First-principles data

Formula & Space group & Theory & Remark & Result \\
\hline
CaI2 & Pnma & DFT-LDA & - & isotropic shear modulus μ (Hill approximation) 8.07 GPa; Hill-averaged Young's modulus 21.46 GPa; ν (Hill average) 0.330; aggregate compressional wave velocity VP 2.692 km s⁻¹; polycrystalline shear wave velocity 1.357 km s⁻¹; Debye temperature from elastic constants 135.8 K \\
FePt3Cu2 & P4/mmm & GGA-PBEsol & - & formation energy per atom -0.13 eV atom⁻¹ \\
CaScAu2Ge2 & P-3m1 & DFT-LDA & - & electronic DOS in a window of about ±0.2 eV centered on the Fermi energy 0.458 states/eV per atom \\
Ga5In2 & No. 166 & PET-OMAD-S (machine-learned potential) & without LO-TO splitting & highest Γ-point phonon frequency 147 cm-1 \\